Q: What does LDA give for a neutral N vacancy in Ti2BN (Cmcm) (32-atom cell)?
A: The electronic density of states near the Fermi level (within about 0.4 eV) is 0.425 states/eV per atom.

Task: estimate the HSE06 result for Mg₄Zr₄ZnCd (Cmmm).
Answer: electronic density of states near the Fermi level (within about 0.4 eV) 0.645 states/eV per atom and maximum phonon frequency at Γ (simulation cell) 266.7 cm^-1

Task: estimate the PBEsol result for a cadmium dopant on an indium site in In₂GaBSb₄ (Pmm2) (1/8 substitution).
Answer: electronic density of states near the Fermi level (within about 0.4 eV) 0.194 states/eV per atom

Task: estimate the HSE06 result for Lu₃NiGa₂In₃ (P-62m).
Answer: electronic density of states near the Fermi level (within about 0.4 eV) 0.215 states/eV per atom

Q: What does TM give for Zr substituting for Ta in 2H-TaSe2 (P63/mmc) (12.5% Zr) (remark: doubtful: the cells may differ in a second way, such as a distortion that only some of them made, so their differences needn't come from the stated change)?
A: The electronic density of states near the Fermi level (within about 0.4 eV) is 0.578 states/eV per atom.

Q: What does TASK give for Ti₄MoC₄ (I4/m)?
A: The electronic density of states near the Fermi level (within about 0.4 eV) is 0.406 states/eV per atom.

Q: What does TM give for neutral copper on the cobalt site (11-fold site) in Co₂PtCu₄Al₃ (P3m1) (30 atoms/cell)?
A: The electronic density of states near the Fermi level (within about 0.4 eV) is 0.568 states/eV per atom, the spin polarisation in the vicinity of the Fermi level is -30.81 %, the net spin magnetisation per cell is 6.886 μB and the largest atomic spin magnetic moment is 1.539 μB.

Q: What does optB88-vdW give for Ca₄La₃YIr₄Zn₄ (C2)?
A: The electronic density of states near the Fermi level (within about 0.4 eV) is 0.651 states/eV per atom.

Q: What does PBEsol give for Sb substituting for Si in SrNiSi2 (R-3m) (1 in 16)?
A: The electronic density of states near the Fermi level (within about 0.4 eV) is 0.341 states/eV per atom.

Q: What does r2SCAN+D3(BJ) give for Nb4SeS7 (P3m1)?
A: The electronic density of states near the Fermi level (within about 0.4 eV) is 0.516 states/eV per atom and the NbSe₂–NbS₂ mixing energy (P-3m1 endmembers as reference) is 0.428 meV per atom.

Q: What does HSE06 give for a cobalt dopant on an iron site in D019 Fe₃Ge (1/18 substitution)?
A: The electronic density of states near the Fermi level (within about 0.4 eV) is 0.338 states/eV per atom, the spin polarisation in the vicinity of the Fermi level is -24.96 %, the net spin magnetisation per cell is 47.81 μB and the largest atomic spin magnetic moment is 2.921 μB.

Task: estimate the r2SCAN result for Bi substituting for Sb in HfTiSb (P4/nmm) (1 in 8).
Answer: electronic density of states near the Fermi level (within about 0.4 eV) 0.591 states/eV per atom

Q: What does PBEsol give for NiSb2 (Pa-3)?
A: The electronic density of states near the Fermi level (within about 0.4 eV) is 0.368 states/eV per atom.

Q: What does HSE06 give for WCrFe (Imma)?
A: The electronic density of states near the Fermi level (within about 0.4 eV) is 0.652 states/eV per atom.

Q: What does BLYP give for a neutral vacant magnesium site (14-fold site) in Mg₃Ag₇Ga₂ (I4/mmm) (24 atoms/cell)?
A: The electronic density of states near the Fermi level (within about 0.4 eV) is 0.289 states/eV per atom.

Task: estimate the HSE06 result for a platinum dopant on a nickel site (site 2 of 2) in MnNi₆Sb (P-6m2) (1/18 substitution) (remark: not the ground state).
Answer: electronic density of states near the Fermi level (within about 0.4 eV) 0.311 states/eV per atom, spin polarisation in the vicinity of the Fermi level -22.41 %, net spin magnetisation per cell 22.48 μB and largest atomic spin magnetic moment 4.089 μB

Task: estimate the HSE06 result for VPd₂Zn (P4/mmm).
Answer: electronic density of states near the Fermi level (within about 0.4 eV) 0.443 states/eV per atom

Task: estimate the MS1 result for a carbon dopant on a nitrogen site (next to 6 Nb) in Nb₃MoN₄ (P-6m2) (1/16 substitution).
Answer: electronic density of states near the Fermi level (within about 0.4 eV) 0.328 states/eV per atom

Task: estimate the OFR2 result for a germanium dopant on a tin site in ordered Fe₃Sn₀.₅Si₀.₅ (P4/mmm) (1/4 substitution).
Answer: electronic density of states near the Fermi level (within about 0.4 eV) 0.797 states/eV per atom, spin polarisation in the vicinity of the Fermi level -18.90 %, net spin magnetisation per cell 45.56 μB and largest atomic spin magnetic moment 2.617 μB

Task: estimate the GAM result for a neutral vacant nickel site in WNi₂ (Immm) (27 atoms/cell).
Answer: electronic density of states near the Fermi level (within about 0.4 eV) 0.649 states/eV per atom

Q: What does r2SCAN give for a neutral vacant scandium site (next to 3 Ga, 3 Sb and 8 Sc) in Sc₁₀Ga₃Sb₃ (P-62m) (32 atoms/cell)?
A: The electronic density of states near the Fermi level (within about 0.4 eV) is 0.686 states/eV per atom.

Task: estimate the LDA result for a ruthenium dopant on a platinum site in PtIn₂ (Fm-3m) (1/8 substitution).
Answer: electronic density of states near the Fermi level (within about 0.4 eV) 0.435 states/eV per atom

Q: What does PBEsol give for S substituting for O in CaNi3O4 (Pm-3n) (1 in 16)?
A: The electronic density of states near the Fermi level (within about 0.4 eV) is 0.414 states/eV per atom.

Q: What does HSE06 give for a neutral Mg interstitial in Mg14InSn (P4/mmm) (32-atom cell)?
A: The electronic density of states near the Fermi level (within about 0.4 eV) is 0.351 states/eV per atom.

Q: What does EV93 give for a bismuth dopant on an antimony site (5-fold site) in Sr₂MgPd₄Sb₃ (P-4m2) (Bi doping level: 6.67%)?
A: The electronic density of states near the Fermi level (within about 0.4 eV) is 0.435 states/eV per atom.

Task: estimate the OFR2 result for Sc₂ZnAl₂ (P4/mbm).
Answer: electronic density of states near the Fermi level (within about 0.4 eV) 0.515 states/eV per atom

Q: What does r2SCAN give for CaPtGe (P31m)?
A: The electronic density of states near the Fermi level (within about 0.4 eV) is 0.403 states/eV per atom.

Q: What does BLYP give for a neutral vacant magnesium site in MgGa₂ (Fd-3m) (48 atoms/cell) (remark: doubtful)?
A: The electronic density of states near the Fermi level (within about 0.4 eV) is 0.448 states/eV per atom.

Q: What does PBEsol give for neutral yttrium on the magnesium site in Mg₃Y₃PtCuZn (P3) (27 atoms/cell)?
A: The electronic density of states near the Fermi level (within about 0.4 eV) is 0.777 states/eV per atom.

Task: estimate the r2SCAN result for In substituting for Al (next to 6 Al, 3 Co, 2 Ni and 3 Rh) in RhCoNiAl3 (P3m1) (11.1% In).
Answer: electronic density of states near the Fermi level (within about 0.4 eV) 0.308 states/eV per atom, spin polarisation in the vicinity of the Fermi level 25.70 %, net spin magnetisation per cell 4.359 μB and largest atomic spin magnetic moment 1.153 μB

Q: What does LDA give for Si7C3 (I-4m2)?
A: The electronic density of states near the Fermi level (within about 0.4 eV) is 0.147 states/eV per atom.

Task: estimate the LDA result for a nitrogen dopant on an oxygen site (5-fold site) in güggenite (MgCu₂O₃) (N doping level: 8.33%).
Answer: electronic density of states near the Fermi level (within about 0.4 eV) 0.336 states/eV per atom